Calculated properties

crystal; symmetry; system; functional; remark; result
Al2O3 film on the As-terminated In0.5Ga0.5As(001) substrate; -; "Ga atom (bonded to 4 As at 2.49 to 2.83 Å; 2.5 Å from the defect's centre; 2.5 Å into the In0.5Ga0.5As from the interface) at an As dangling bond (backed by one As, one Ga and one In) (charge -1; 1.0 Å into the In0.5Ga0.5As from the interface) in a stack"; PBEsol ΔSCF on HSE06 geometries; "atoms' shifts narrowly missed their lab check; one small model of the interface; the alloy is an ordered stand-in"; "defect-induced shift in the Ga 2p binding energy of the same atom -0.38 eV; initial-state component of the Ga 2p CLS vs. the same atom in the defect-free cell -0.40 eV; final-state contribution to the Ga 2p core-level shift relative to the same atom without the defect 0.02 eV"
Si dangling bond (three O back bonds) near the SiO2/Si(001) interface (model 2); -; 2.6 Å into the amorphous SiO2 from interface 1, total charge 0, reaction: Si-H + NH3 → Si-NH2 + H2; DFT-HSE06; "one path at one site in one model; an end point may not be fully relaxed; more than one step, with one saddle converged; not checked against measurements"; "Ea (forward) 2.18 eV; activation energy of the reverse reaction 2.31 eV"
m-HfO2; -; As on the Hf site, net spin 0 μB at charge -3 and 1 μB at charge -4; DFT-r2SCAN; "one charge is never the lowest (negative U); the same atoms are lower as another defect; it has rearranged away from the named sites; one charge would lose its carrier to a band"; "configuration coordinate displacement ΔQ for the -3/-4 transition 11.93 amu^½ Å; maximum displacement of any atom between the q = -3 and q = -4 geometries 1.32 angstrom"
amorphous TiO2 with 4.1 OH/nm²; -; reaction O-H* + Ru(EtCp)(NC4H4) → O-Ru(EtCp)* + pyrrole (Ru(EtCp)(NC4H4) = (ethylcyclopentadienyl)(pyrrolyl)ruthenium), 1.46 nm² cell, gas at 10 Pa; transition-state theory on rev-vdW-DF2//r2SCAN+rVV10; "this method missed its lab check on sticking probabilities; one patch of a glass that a learned potential made; with estimated vibrations"; "Arrhenius activation energy Ea with the adsorbed state as initial state, T = 250 °C 0.94 eV; log10 of the forward rate constant from the adsorbed state (s⁻¹) at 250 °C 4.2; log10(k_−1/s⁻¹) for the reverse step at 250 °C 7.3; log10 of the reactive sticking probability at 250 °C -1.2"
gaseous SiH2(SiMe3)⁺; -; singlet, cation of: dihydrido(trimethylsilyl)silicon; ωB97X-D3(BJ); -; vibrational zero-point energy 3.469 eV
equilibrium [GeCl3(OH)2]⁻(aq) + H2O ⇌ [GeCl3(OH)3]²⁻(aq) + H⁺(aq); -; -; LC-ωPBE-D3(BJ)/SMD//B3LYP-D4 with no outer waters and a literature proton hydration energy; "the same calculation in ωB97M-V/SMD missed its lab check; the method's mean absolute error on like measurements is 4.1 log units"; acid dissociation constant (pKa) at 25 °C 15.6
amorphous Al2O3 with 7.2 F per nm²; -; F atom (bonded to 2 Al of the surface) of reacted XeF2 (split into Xe (with no bond to the surface) and 2 × F (on Al)), coverage 0.90 per nm²; HSE06 ΔSCF on r2SCAN+rVV10 geometries; "not checked against measurements; one small patch, and a learned potential made the glass; the surface is metastable, as it has a lower form; other products may be lower"; F 1s core-electron binding energy shift (ΔCEBE) relative to F bound to Xe in an isolated XeF2 molecule 3.68 eV
β-Si3N4(0001) with 6.0 NH2/nm² and 6.0 NH/nm²; -; "band of the rock of NH2 bonded to two Si (one mode per cell) at the reacting site before the step N-MoF5* + NH3 → N-MoF4(NH2)* + HF (earlier: MoF6 binds at N-H and loses F as HF; one surface proton had also moved), 1.5 nm² cell"; DFT-PBEsol; "such values missed their lab check in r2SCAN+rVV10; less sure, as it couples to atoms that were held"; harmonic frequency 819 1/cm
β-ZrF4(100); -; reaction Zr* + F* + SiCl4(g) → ZrCl* + SiFCl3(g) at a top Zr atom (originally bonded to 6 F), 1.54 nm² cell; HSE06-D3(BJ)//r2SCAN+rVV10; not checked against measurements; ΔE_rxn for the ligand-uptake step -0.26 eV
gas-phase protolysis Pt(CH3)2(cod) + HCOOH → Pt(HCOO)(CH3)(cod) + CH4; -; cod: 1,5-cyclooctadiene; r2SCAN-D4//ωB97X-D3(BJ); the same calculation in ωB97M-V missed its lab check on activation energies; enthalpy barrier at 298 K with respect to the free reactants on the singlet potential energy surface 57.1 kJ mol⁻¹
AlCl3 on the (321) surface of molybdenum; -; -; RPBE//rev-vdW-DF2; "the same calculation in rev-vdW-DF2 missed its lab check on binding energies; some starts fell apart, so it may be short-lived"; "free energy of adsorption with harmonic vibrational contributions at 200 °C and 10 Pa -0.95 eV; free energy of adsorption with harmonic vibrational contributions at 300 °C and 10 Pa -0.70 eV; free energy of adsorption with harmonic vibrational contributions at 400 °C and 10 Pa -0.45 eV"
clean Si-Co-Si trilayer-terminated CoSi2(111); -; "surface Co atom (bonded to 7 Si, and to Si of the adsorbate; 0.5 Å below the adsorbate-free surface's top heavy atom) beside reacted SiH2Cl2 (split into ClH2Si (on Co and Si) and Cl (on Co and Si)), coverage 0.91 per nm²"; RPBE ΔSCF on r2SCAN+rVV10 geometries; "its lab check passed, but had no case like this; other products may be lower"; binding energy offset of the cobalt 2p3/2 photoemission peak from the substrate's own peak 0.31 eV
otherwise H-terminated Si(110); -; reaction SbH3(g) → SbH2* + H* (dissociative adsorption) at two bonded surface atoms (bare Si and bare Si), 1.25 nm² cell; transition-state theory on HSE06-D3(BJ)//r2SCAN+rVV10 with a ωB97M-V cluster correction; r2SCAN+rVV10 missed its lab check on barriers; "log10 of the reaction rate per free site in s⁻¹ from the gas at 1 Torr and 400 °C 3.6; log10 of the reaction rate per free site in s⁻¹ from the gas at 1 Torr and 600 °C 3.3; log10 of the reaction rate per free site in s⁻¹ from the gas at 1 Torr and 800 °C 3.1; log10 of the reaction rate per free site in s⁻¹ from the gas at 1 Torr and 1000 °C 3.0; log10 of the rate coefficient in s⁻¹ for crossing the barrier out of the adsorbed state at 400 °C 10.3; log10 of the rate coefficient in s⁻¹ for crossing the barrier out of the adsorbed state at 600 °C 10.8"
amorphous multicomponent oxide with In, Ga and Zn cations in a mole ratio of 1:3:6; -; "O atom (bonded to 3 Zn; 3.06 Å from the defect) at an O vacancy holding one H (charge +1; as H on metal; the missing O was bonded to 1 Ga and 3 Zn; nearest metals Zn at 1.7 Å, Zn at 1.9 Å, Zn at 2.2 Å, Ga at 2.9 Å and Zn at 2.9 Å)"; DFT-r2SCAN; "such values missed their lab check; a learned potential made the glass"; "¹⁷O NMR quadrupolar coupling parameter C_Q 4.76 MHz; quadrupolar asymmetry 0.31"
gaseous Ru(MeCp)2; -; name: bis(methylcyclopentadienyl)ruthenium; binary-encounter-Bethe (BEB) theory on Hartree-Fock orbitals with an ωB97M-V threshold; "not checked against measurements; Hartree-Fock's electronic state may differ from DFT's"; "total cross section for ionization by electron impact at 50 eV 30.9 Å²; total cross section for ionization by electron impact at 70 eV 32.6 Å²; total cross section for ionization by electron impact at 100 eV 31.8 Å²; total cross section for ionization by electron impact at 200 eV 25.3 Å²; total cross section for ionization by electron impact at 500 eV 14.9 Å²; total cross section for ionization by electron impact at 1000 eV 9.02 Å²"
an O vacancy near the interface of amorphous Al2O3 on bixbyite In2O3(001); -; 4.7 Å into the bixbyite In2O3 from interface 1, total charge +1, reaction: H in the O vacancy → the vacancy + H on a nearby anion; DFT-r2SCAN; "one path at one site in one model; not checked against measurements"; "Ea (forward) 1.58 eV; activation energy of the reverse reaction 0.80 eV; reaction energy ΔEr (EFS − EIS) 0.78 eV"
an N vacancy near the interface of Si3N4 on the polar faces of GaN; -; 1.2 Å into the amorphous Si3N4 from interface 1, the Ga face, (0001), of GaN against Si3N4, total charge +2, reaction: H in the N vacancy → the vacancy + H on a nearby anion; r2SCAN + transition-state theory with a kT/h prefactor; "one path at one site in one model; a higher saddle may be missing; more than one step, with one saddle converged; not checked against measurements"; "log10 kf (kf in s⁻¹, ZPE-corrected) at 125 °C -19.6; log10 kf (kf in s⁻¹, ZPE-corrected) at 400 °C -6.1"
gas-phase reaction RuO4 + Si(NH2)(OSiH3)3 → RuO3(OSi(OSiH3)3)(NH2); -; "second reactant: a molecular model of an amino group on oxide; surface modeled: silicon oxynitride"; PBE0-D3(BJ)//ωB97X-D3(BJ) (ωB97X-V for some structures); "not checked against measurements; one step's saddle wasn't found in DFT"; H(TS) − ΣH(isolated starting reactants) at 298 K for step 2 of 2 on the singlet path 70.9 kJ mol⁻¹
the gas-phase dissociation MoO2Cl2(NMe3) → MoO2Cl(NMe3) + Cl; -; -; ωB97M-V//ωB97X-D3(BJ); not checked against measurements; bond strength (BDE, 0 K) 3.16 eV
EtSH adsorbed on a free monolayer of MoS2; -; coverage 0.72 per nm², intact; RPBE-D3//r2SCAN+rVV10; not checked against measurements; E_slab+ads − E_slab − E_ads,free -0.38 eV
BN; F-43m; Si on N's site; r2SCAN with HSE06 band edges; "a further charge may be stable; this method missed its lab check"; "highest stable charge state 1 e; minimum stable charge q_min -1 e"
low-density a-InGaZnO4 model with ρ = 5.53 g·cm⁻³; -; "O atom (bonded to 1 In and 2 Ga; 4.00 Å from the defect) at interstitial H (charge +1; as a hydroxyl; nearest metals Zn at 2.5 Å, Ga at 2.5 Å, Zn at 2.5 Å, Ga at 2.7 Å and Zn at 3.0 Å)"; HSE06 on r2SCAN geometries; "such values missed their lab check; a learned potential made the glass"; ¹⁷O NMR quadrupolar coupling parameter C_Q 5.14 MHz
H-covered Ge(111) with one adatom bound to each topmost Ge; -; etch step (*Ge)3GeF + HF(g) → (*Ge)2GeF2 + *GeH (HF breaking the Ge-Ge back bond), 1.25 nm² cell; rev-vdW-DF2//r2SCAN+rVV10; r2SCAN+rVV10 missed its lab check on barriers; "activation energy Ea with respect to the adsorbed reactant state 1.93 eV; transition-state energy relative to the separated reactants 1.50 eV; activation energy of the reverse reaction 1.16 eV"
monoclinic P21/c HfO2 co-doped with Al (3.12%) and Ta (3.12%) on the cation sublattice; -; stress-free, one quasi-random Hf30AlTaO64 cell; DFT-r2SCAN; not checked against measurements; direction-averaged optical permittivity 4.55